Simulation summary

1. pristine W(110), reaction Hf(MeCp)2Me(OMe) → Hf(MeCp)2(OMe)* + Me* (Hf(MeCp)2Me(OMe) = methoxo(methyl)bis(methylcyclopentadienyl)hafnium) at a full inhibitor layer of acetylacetone (enol) (bound by Hacac → C5H7O2* + ½ H2; 2.7 per nm²), 1.48 nm² periodic slab, gas held at 10 Pa: transition-state theory on optB88-vdW//r2SCAN+rVV10 (remark: not checked against measurements; a higher saddle may lie on the way; from a constrained structure, not a true saddle; the inhibitors move aside, over an unknown barrier; the product can fall back, so it assumes a further step that takes 1 s; with estimated vibrations) base-10 logarithm of the per-site net rate in s⁻¹ at 150 °C, assuming no competing reactions -26.4, base-10 logarithm of the per-site net rate in s⁻¹ at 250 °C, assuming no competing reactions -23.3, base-10 logarithm of the per-site net rate in s⁻¹ at 350 °C, assuming no competing reactions -22.3
2. pristine Ru(0001), reaction HfCp(NMe2)3 → Hf(C5H5)(NMe2)2* + NMe2* (HfCp(NMe2)3 = (cyclopentadienyl)tris(dimethylamido)hafnium) at a full inhibitor layer of HCOOH (bound by HCOOH → CHO2* + ½ H2; 7.6 per nm²), 1.57 nm² periodic slab, gas held at 10 Pa: transition-state theory on rev-vdW-DF2//r2SCAN+rVV10 (remark: not checked against measurements; a structure isn't fully relaxed; from a constrained structure, not a true saddle; its electronic state is in doubt; the final products' energy is unknown; the inhibitors move aside, over an unknown barrier; with estimated vibrations) base-10 logarithm of the per-site net rate in s⁻¹ at 150 °C, assuming no competing reactions -58.4, base-10 logarithm of the per-site net rate in s⁻¹ at 250 °C, assuming no competing reactions -48.6, base-10 logarithm of the per-site net rate in s⁻¹ at 350 °C, assuming no competing reactions -41.9
3. amorphous SiO<sub>2</sub> with 4.1 OH/nm², reaction O-H* + MoCl5 → O-MoCl4* + HCl at a full inhibitor layer of bis(dimethylamino)dimethylsilane (bound by SiMe2(NMe2)2 + H* → SiC4H12N* + C2H7N; 2.1 per nm²), 1.45 nm² periodic slab, gas held at 10 Pa: transition-state theory on optB88-vdW//r2SCAN+rVV10 (remark: not checked against measurements; one patch of a glass that a learned potential made; the slab has a lower form; with estimated vibrations) base-10 logarithm of the per-site net rate in s⁻¹ at 250 °C, assuming no competing reactions -2.4, base-10 logarithm of the per-site net rate in s⁻¹ at 400 °C, assuming no competing reactions -2.2, base-10 logarithm of the per-site net rate in s⁻¹ at 550 °C, assuming no competing reactions -2.0
4. amorphous HfO<sub>2</sub> with 6.7 OH/nm², reaction O-H* + HfI4 → O-HfI3* + HI at a full inhibitor layer of bis(dimethylamino)dimethylsilane (bound by SiMe2(NMe2)2 + H* → SiC4H12N* + C2H7N; 1.7 per nm²), 1.19 nm² periodic slab, gas held at 10 Pa: transition-state theory on optB88-vdW//r2SCAN+rVV10 (remark: not checked against measurements; an unconfirmed saddle; includes a rearrangement of the surface; one patch of a glass that a learned potential made; other bonds change too; with estimated vibrations) base-10 logarithm of the per-site net rate in s⁻¹ at 150 °C, assuming no competing reactions 4.0, base-10 logarithm of the per-site net rate in s⁻¹ at 250 °C, assuming no competing reactions 3.9, base-10 logarithm of the per-site net rate in s⁻¹ at 350 °C, assuming no competing reactions 3.9